DFT results

Task: estimate the PET-OMAD-S (machine-learned potential) result for TiNb2Ru3 [P-3m1].
Answer: enthalpy of formation -0.35 eV atom⁻¹